Computed values

At the ωB97M-V//r²SCAN+rVV10 level, the reaction MoOCl4* + H2 → MoHOCl3* + HCl on amorphous Al2O3 with 7.2 OH per nm², carrying the product of MoCl5 → MoCl4* + Cl* (with one of the surface's O pulled off it and onto the Mo in the product's settled form, so that the unit has no bond to the surface) (1.11 nm² cell) (remark: not checked against measurements; one patch of a glass that a learned potential made; the precursor's own reaction is doubtful; the slab has a lower form) shows a ΔE_TS (vs. separated reactants) of 1.09 eV, a reaction energy from the separated reactants to the adsorbed products of 0.86 eV, a reaction energy between isolated reactants and isolated products of 1.14 eV and a ΔE_des (gaseous product) of 0.28 eV.
According to optB88-vdW//r²SCAN+rVV10, the reaction O-H* + Hf(OtBu)4 → O-Hf(OtBu)3* + tBuOH (Hf(OtBu)4 = tetrakis(tert-butoxo)hafnium) at a full inhibitor layer of trimethoxy(propyl)silane (bound by Si(nPr)(OMe)3 + H* → SiC5H13O2* + CH4O; 2.8 per nm²), less one molecule per cell, on amorphous SiO2 with 4.1 OH per nm² (1.45 nm² cell) (remark: not checked against measurements; one patch of a glass that a learned potential made; the slab has a lower form) has a ΔE_TS (vs. separated reactants) of 0.24 eV, a reaction energy from the separated reactants to the adsorbed products of -0.04 eV and a reaction energy between isolated reactants and isolated products of 0.24 eV.
According to optB88-vdW//r²SCAN+rVV10, the reaction Ta(NMe2)5 → Ta(NMe2)4* + NMe2* (Ta(NMe2)5 = pentakis(dimethylamido)tantalum) at a full inhibitor layer of acetic acid (bound by AcOH → C2H3O2* + ½ H2; 7.4 per nm²) on bare W(110) (1.48 nm² cell) (remark: not checked against measurements; a surface atom is drawn up, over an unknown barrier; from a constrained structure, not a true saddle; the inhibitors move aside, over an unknown barrier) has a ΔE_TS (vs. separated reactants) of 6.65 eV, a transition-state energy relative to the adsorbed state of 7.48 eV and a ΔE_TS = E_TS(with inhibitor) − E_TS(without inhibitor), best site on each surface of 8.59 eV.
According to HSE06-D3(BJ)//r²SCAN+rVV10, the reaction [C5H7O2]* + Ru(C6H6)(chd) → [C5H7O2]Ru(C6H6)* + chd (Ru(C6H6)(chd) = (benzene)(1,3-cyclohexadiene)ruthenium) at a full inhibitor layer of acetylacetone (enol) (bound by Hacac + NH2* → C5H7O2* + NH3; 3.4 per nm²), less one molecule per cell, on amorphous Si3N4 with 4.3 NH2 and 4.3 NH per nm² (1.16 nm² cell) (remark: not checked against measurements; from a constrained structure, not a true saddle; its edge-sharing tetrahedra may be unusually reactive; one patch of a glass that a learned potential made; the slab has a lower form; the true top may be higher) has a ΔE_TS (vs. separated reactants) of 2.27 eV and a transition-state energy relative to the adsorbed state of 2.91 eV.
At the optB88-vdW//r²SCAN+rVV10 level, the reaction RuCp2 → C10H9Ru* + H* (by C-H scission, on the surface's metal atoms; RuCp2 = bis(cyclopentadienyl)ruthenium) at a full inhibitor layer of aniline (bound by aniline → C6H6N* + ½ H2; 4.5 per nm²) on clean TiN(100) surface (1.78 nm² surface unit cell) (remark: not checked against measurements; from a constrained structure, not a true saddle) shows a ΔE_TS (vs. separated reactants) of 3.16 eV and a ΔE_TS = E_TS(with inhibitor) − E_TS(without inhibitor), best site on each surface of 2.48 eV.
At the HSE06-D3(BJ)//r²SCAN+rVV10 level, the reaction HfCp(NMe2)3 → Hf(C5H5)(NMe2)2* + NMe2* (dissociative adsorption) on bare HfO2(-111) slab of the monoclinic polymorph (surface cell area 1.31 nm²) (remark: r2SCAN+rVV10 missed its lab check on barriers; a higher saddle may lie on the way; the saddle covers only a later part of the step; the saddle may be that of another motion) shows a relative energy of the transition state (zero = separated reactants) of -2.31 eV and an activation energy of the reverse reaction of 0.84 eV.
According to PBE0-D3(BJ) on r²SCAN+rVV10 geometries, the reaction Si-H + NH3 → Si-NH2 + H2 of one molecule with one Si-H bond in amorphous SiCN:H dielectric whose H atomic fraction is 39% (represented by Si36N22C28H54) (at one 1.49 Å bond picked for a low product, with the attacked Si bonded to 1 H, 2 N and 1 C, and the leaving H to 1 Si) (remark: barely checked against measurements; the glass is a bond-switching model; other bonds change too; probably about 0.2 eV too low, to judge by coupled cluster on molecules) has a TS energy (relative to the isolated molecule and bare glass) of 1.14 eV and an E_TS − E(lowest state of the molecule beside the bond) of 1.44 eV.
According to optB88-vdW//r²SCAN+rVV10, the reaction Ru(chd)(CO)3 → Ru(chd)(CO)2* + CO* (Ru(chd)(CO)3 = tricarbonyl(1,3-cyclohexadiene)ruthenium) at a full inhibitor layer of trimethoxy(propyl)silane (bound by Si(nPr)(OMe)3 → SiC6H15O3* + ½ H2; 1.9 per nm²) on Ru(0001) (clean surface) (1.57 nm² surface unit cell) (remark: not checked against measurements; the inhibitors move aside, over an unknown barrier; the top may be a constrained point on the way into the layer) has a ΔE_TS (vs. separated reactants) of 0.57 eV and a ΔE_TS = E_TS(with inhibitor) − E_TS(without inhibitor), best site on each surface of 3.79 eV.